First-principles data

Crystal & Symmetry & Method & Volume per atom [Å³ per atom] \\
\hline
Ag11Mg11Fe3AlO3F39 & P1 & DFT-r2SCAN & 12.0 \\
Sn$_{2}$Ga$_{2}$Ti & Pn$\bar{3}$m & DFT-r2SCAN & 23.1 \\
V$_{2}$Ir$_{3}$O$_{10}$ & P4$_{2}$/mnm & DFT-r2SCAN & 10.3 \\
Co$_{3}$NbP$_{2}$ & Pmmn & DFT-PBEsol & 11.5 \\
VSb$_{3}$S$_{6}$ & Pmn2$_{1}$ & r2SCAN+rVV10 & 23.0 \\
SnFeNiMgSe$_{4}$ & Pm & r2SCAN+rVV10 & 21.8 \\
HfInSbS$_{5}$ & Pnma & DFT-r2SCAN & 22.7 \\
GaBi$_{2}$AgO$_{5}$ & P2$_{1}$ & r2SCAN+rVV10 & 15.7 \\
GaCuMn & Imma & DFT-r2SCAN & 13.8 \\
ReHgCl$_{6}$ & R3 & r2SCAN+rVV10 & 25.7 \\
WIrAg$_{2}$O$_{6}$ & Cmcm & DFT-r2SCAN & 12.4 \\
VMnLi$_{10}$O$_{7}$ & P3m1 & r2SCAN+U & 8.5 \\
In$_{2}$CuGe$_{2}$N$_{5}$ & Pna2$_{1}$ & DFT-r2SCAN & 12.9 \\
Ga$_{3}$YGe & C2/m & DFT-r2SCAN & 20.6 \\
SnTiO$_{2}$ & P2$_{1}$ & r2SCAN+U+rVV10 & 16.6 \\
MoNa$_{3}$O$_{5}$ & I4/mmm & r2SCAN+rVV10 & 14.4 \\
ordered InTe$_{0.5}$S$_{2.5}$ & P$\bar{1}$ & r2SCAN+rVV10 & 24.2 \\
Co4IrGa8 & P4/mmm & DFT-r2SCAN & 14.2 \\
MoNb$_{2}$HfS$_{2}$ & P4mm & MS2 & 17.5 \\
BiAlMnSc$_{2}$ & P1 & r2SCAN+rVV10 & 21.6 \\
Au$_{4}$YP$_{2}$F & Cmce & r2SCAN+rVV10 & 19.4 \\
GaMn$_{2}$C MAX phase & - & DFT-r2SCAN & 11.3 \\
BeScON & Pca21 & DFT-r2SCAN & 9.4 \\
Zr3Nb2Sn2As & P4/mmm & DFT-r2SCAN & 21.2 \\